Calculated properties

AgScTe2 (silver scandium telluride) (P4/mmm), at 1 GPa by PET-OMat-S (machine-learned potential) -> H − H(P-4m2) -46.69 meV/atom